According to r2SCAN, BaMg10Au2 in Fmmm has a formation energy of -0.2 eV per atom.
At the r2SCAN level, La2TlGe2 in P4/mbm shows a formation energy of -0.8 eV per atom.
At the r2SCAN+rVV10 level, TlSn2Br6 in C2/m shows a formation energy of -0.8 eV per atom.
At the r2SCAN level, MgMoB4 in P6/mmm shows a formation energy of -0.3 eV per atom.
At the r2SCAN+rVV10 level, K2SnSb2Se6 in P-3 shows a formation energy of -0.7 eV per atom.
At the r2SCAN level, YNi4P2 in R-3m shows a formation energy of -0.8 eV per atom.
At the r2SCAN level, Ca4IrAu in C2/c shows a formation energy of -0.5 eV per atom.
At the r2SCAN+rVV10 level, Na3Y2PuTe6 in C2/m shows a formation energy of -1.5 eV per atom.
According to r2SCAN, CaAgZn3 in I4mm has a formation energy of -0.2 eV per atom.
At the r2SCAN level, ScCuAu in I4mm shows a formation energy of -0.6 eV per atom.
According to r2SCAN+rVV10, CsPbHgBr5 in C2/c has a formation energy of -1.1 eV per atom.
According to r2SCAN+rVV10, Ag3OsF8 in P2 has a formation energy of -1.6 eV per atom.
According to r2SCAN+rVV10, RbGa2Bi2 in I4/mmm has a formation energy of -0.2 eV per atom.
According to r2SCAN, ScZrCu2 in Pm has a formation energy of -0.2 eV per atom.
According to r2SCAN, Na14Zn2S9 in P-3 has a formation energy of -1.2 eV per atom.
According to r2SCAN, Sr2CaCu2O4Cl2 in I4/mmm has a formation energy of -2.2 eV per atom.
At the r2SCAN+rVV10 level, KCdAcBr6 in P-31c shows a formation energy of -1.8 eV per atom.
According to r2SCAN, Ti3TaN in Pm-3m has a formation energy of -0.8 eV per atom.
According to r2SCAN, MoMnCo2 in P4/mmm has a formation energy of 0.0 eV per atom.
According to r2SCAN, KTi5S8 in C2/m has a formation energy of -1.7 eV per atom.
At the r2SCAN+rVV10 level, BaLaCuSeS2 in Cmcm shows a formation energy of -1.9 eV per atom.
At the r2SCAN level, V3Pd12Al in P4/mmm shows a formation energy of -0.4 eV per atom.
According to r2SCAN+rVV10, C10H6Cl6CuN2 in C2/c has a formation energy of -0.2 eV per atom.
According to r2SCAN+U+rVV10, LiWCl6 in P1 has a formation energy of -1.2 eV per atom.
According to r2SCAN+rVV10, C8H4O6U in C2/c has a formation energy of -1.0 eV per atom.
According to r2SCAN+rVV10, BaSr2Bi2 in P-3m1 has a formation energy of -1.1 eV per atom.
According to r2SCAN, Hf4AlC2S in P-6m2 has a formation energy of -1.1 eV per atom.
At the r2SCAN level, CoPdPt3 in C2/m shows a formation energy of -0.1 eV per atom.
According to r2SCAN, Ta6Co16Si7 in Fm-3m has a formation energy of -0.5 eV per atom.
According to r2SCAN, Tm4Zn5Ge6 in Cmc2_1 has a formation energy of -0.6 eV per atom.
According to r2SCAN+rVV10, Bi3PSe3 in P2_1/m has a formation energy of -0.2 eV per atom.
According to r2SCAN+rVV10, BaSe2 in C2/m has a formation energy of -1.6 eV per atom.